First-principles data

(1 0 0) AlAg surface (space group P4/mmm, tetragonal), 7.1 Å film / r2SCAN+SOC (remark: doubtful) / DOS near EF (about ±0.2 eV): 0.335 states/eV per atom
(1 1 0) PtMgLiSb surface (space group F-43m, cubic), 9.1 Å film / HSE06 / DOS near EF (about ±0.2 eV): 0.095 states/eV per atom
(1 1 0) NbTi surface (space group Pm-3m, cubic), 18.2 Å film / LDA / DOS near EF (about ±0.2 eV): 1.768 states/eV per atom
(10-10) Pt₅Fe surface (space group P-62m, hexagonal), 16.5 Å film / r2SCAN / DOS near EF (about ±0.2 eV): 0.870 states/eV per atom / electron spin polarization in an energy window around EF: -26.28 % / maximum spin magnetic moment on a single atom: 3.583 Bohr magnetons